First-principles data

With DFT (PBEsol), we obtain for titanium incorporated on the zirconium sublattice in tetragonal ZnCoZr2 (space group #123) (1-in-16 replacement) a mean density of states in a window of roughly ±0.4 eV centred on EF of 0.797 states/eV per atom, a net spin magnetization integrated over the cell of 0.000 μ_B and a largest local magnetic moment (spin contribution) of 0.883 μ_B.